Calculations on ordered TaWGe₀.₅Si₃.₅ (Cm) with r²SCAN yield a D(E) averaged from about 0.4 eV below to about 0.4 eV above EF of 0.222 states/eV per atom.
With LDA, we obtain for ordered Sn₀.₅Ge₀.₅Se₂ (P2/m) a D(E) averaged from about 0.4 eV below to about 0.4 eV above EF of 0.264 states/eV per atom.
Calculations on Hf substituting for Sc in C15 ScAl2 (Fd-3m) (1 in 8) with GGA-PBE yield a D(E) averaged from about 0.4 eV below to about 0.4 eV above EF of 0.508 states/eV per atom.
Calculations on MnP-type PtSi(010) (9.0 Å film) with GGA-PBEsol yield a D(E) averaged from about 0.4 eV below to about 0.4 eV above EF of 0.359 states/eV per atom.
With r²SCAN, we obtain for the point defect Co(Ni) in Al₃Cu₂Ni (P2/m) (1 in 4) a D(E) averaged from about 0.4 eV below to about 0.4 eV above EF of 0.226 states/eV per atom.
With GGA-PBEsol, we obtain for Pd₃NiMn₂Ge₃ (Amm2) a D(E) averaged from about 0.4 eV below to about 0.4 eV above EF of 0.535 states/eV per atom, a spin polarization around the Fermi energy of -48.26 % and a maximum site-projected spin moment of 3.389 μ_B.
Calculations on Si8C7Ge (Pm) with optB88-vdW yield a D(E) averaged from about 0.4 eV below to about 0.4 eV above EF of 0.079 states/eV per atom.
Calculations on the point defect N(C) in Ti₃C₂F (P4̄m2) (25% N) with BLYP yield a D(E) averaged from about 0.4 eV below to about 0.4 eV above EF of 0.747 states/eV per atom.
With GGA-PBEsol, we obtain for the point defect Ag(Zr) (q = 0) in AgZr (R3̄m) (32-atom cell) a D(E) averaged from about 0.4 eV below to about 0.4 eV above EF of 0.860 states/eV per atom.
Calculations on ordered W₀.₅Mo₀.₅Al₅ (P312) with LDA yield a D(E) averaged from about 0.4 eV below to about 0.4 eV above EF of 0.199 states/eV per atom.
Calculations on the point defect Mo(Zr) (q = 0) in Mo₂Zr Laves phase (24-atom cell) with GGA-PBEsol yield a D(E) averaged from about 0.4 eV below to about 0.4 eV above EF of 0.695 states/eV per atom.
With GGA-PBE, we obtain for the point defect Ag(Pt) in Al₃CuPt (P3m1) (under +2% of biaxial strain in the (0001) plane, 1 in 9) (remark: doubtful) a D(E) averaged from about 0.4 eV below to about 0.4 eV above EF of 0.256 states/eV per atom.
With r²SCAN, we obtain for Au substituting for Ni in MnP-type NiSi (Pnma) (25% Au) a D(E) averaged from about 0.4 eV below to about 0.4 eV above EF of 0.339 states/eV per atom.
Calculations on the point defect P(C) (next to 4 Mo and 2 W) in ordered W₀.₅Mo₀.₅C (Pmm2) (25% P) with WC yield a D(E) averaged from about 0.4 eV below to about 0.4 eV above EF of 0.215 states/eV per atom.
Calculations on LaCu3Pt2 (P6/mmm) with GGA-PBE yield a D(E) averaged from about 0.4 eV below to about 0.4 eV above EF of 0.343 states/eV per atom.
With GGA-PBEsol, we obtain for the point defect Al(Si) in NbScSi (Fmmm) (25% Al) a D(E) averaged from about 0.4 eV below to about 0.4 eV above EF of 0.719 states/eV per atom.
Calculations on BiRu₃Hf₃AsP (P6̄) with LDA yield a D(E) averaged from about 0.4 eV below to about 0.4 eV above EF of 0.478 states/eV per atom and an enthalpy of mixing ΔH_mix from the P3 end members Hf₃Ru₃BiAs₂ and Hf₃Ru₃BiP₂ of -9.823 meV/atom.
Calculations on NbYSe₄ (P2/m) with rev-vdW-DF2 yield a D(E) averaged from about 0.4 eV below to about 0.4 eV above EF of 0.254 states/eV per atom.
Calculations on AuBe5-type Ni₅Zr (F4̄3m) with r²SCAN (remark: doubtful) yield a D(E) averaged from about 0.4 eV below to about 0.4 eV above EF of 0.865 states/eV per atom and a spin polarization around the Fermi energy of -45.93 %.
With PBE+D3(BJ), we obtain for MoTaS₂Se₂ (R3m) (remark: doubtful) a D(E) averaged from about 0.4 eV below to about 0.4 eV above EF of 0.347 states/eV per atom.
Calculations on ordered In₀.₅Ga₀.₅Te (R3̄m) with GGA-PBE yield a D(E) averaged from about 0.4 eV below to about 0.4 eV above EF of 0.430 states/eV per atom.
Calculations on the point defect Ge(C) (q = 0) in Ge₃C (P6₃mc) (32-atom cell) with GGA-PBEsol yield a D(E) averaged from about 0.4 eV below to about 0.4 eV above EF of 0.167 states/eV per atom.
With r²SCAN, we obtain for Zn substituting for Al (next to 4 Ag, 1 Cu and 1 Ni) in NiAg2Cu2Al5 (Cm) (1 in 15) a D(E) averaged from about 0.4 eV below to about 0.4 eV above EF of 0.246 states/eV per atom.
Calculations on AgCuNi₄Te₈ (F4̄3m) with LAK yield a D(E) averaged from about 0.4 eV below to about 0.4 eV above EF of 0.580 states/eV per atom.
With LDA, we obtain for the point defect In(Si) in FeB-type LaSi (25% In) a D(E) averaged from about 0.4 eV below to about 0.4 eV above EF of 0.864 states/eV per atom.
With vdW-DF2, we obtain for a neutral Nb vacancy (site 2 of 2) in Ta2Nb3N5 (P-6m2) (40-atom cell) a D(E) averaged from about 0.4 eV below to about 0.4 eV above EF of 0.226 states/eV per atom.
With vdW-DF-cx, we obtain for Nb₂Ti₃CN₄ (Cm) a D(E) averaged from about 0.4 eV below to about 0.4 eV above EF of 0.392 states/eV per atom.
Calculations on the point defect V(Al) (q = 0) (site 1 of 3) in h-Al₂Ti (36-atom cell) with r²SCAN yield a D(E) averaged from about 0.4 eV below to about 0.4 eV above EF of 0.509 states/eV per atom.
With LDA, we obtain for Ni₆PGa₂ (P6̄2m) a D(E) averaged from about 0.4 eV below to about 0.4 eV above EF of 0.443 states/eV per atom.
Calculations on the point defect Li(Ni) (site 1 of 6) in Ni₆Pt₃Fe₂Mn (Pmm2) (16.7% Li) with vdW-DF-cx yield a D(E) averaged from about 0.4 eV below to about 0.4 eV above EF of 0.808 states/eV per atom, a spin polarization around the Fermi energy of -26.23 %, a total magnetic moment per cell of 13.3 μ_B and a maximum site-projected spin moment of 3.463 μ_B.
Calculations on Tl (Im3̄m) with PBE+D3(BJ) (remark: doubtful) yield a D(E) averaged from about 0.4 eV below to about 0.4 eV above EF of 0.540 states/eV per atom.
With GGA-PBEsol, we obtain for the point defect Oᵢ (q = 0) in AlTi₂N MAX phase (32-atom cell) a D(E) averaged from about 0.4 eV below to about 0.4 eV above EF of 0.416 states/eV per atom.